We ran HSE06 on LiCaPO4 (space group P31c) and found that its calculated Eg^dir is 6.94 eV and its calculated band gap in the presence of spin-orbit coupling is 6.94 eV.